DFT results

We ran r²SCAN+rVV10 on monoclinic BiAsN (Cm, #8) (remark: without LO-TO splitting) and found that its maximum zone-center phonon frequency (no LO-TO splitting) is 2385 cm-1. We ran r2SCAN on tetragonal La4Cu4O4SeS3 (P4mm, #99) and found that its r.m.s. amplitude of thermal vibration of Se along the c-axis at T = 298 K is 0.096 Å, its √⟨u_⊥c²⟩ of Se at 298 K is 0.089 Å, its r.m.s. amplitude of thermal vibration of S along the c-axis at T = 298 K is 0.095 Å and its √⟨u_⊥c²⟩ of S at 298 K is 0.097 Å.